Simulation summary

When CaCuScTe3 (#62) is calculated with r2SCAN+rVV10, the electron effective mass along b is 0.31 m_0, the m_e* along a is 1.2 m_0 and the electron effective mass along c is 3.1 m_0.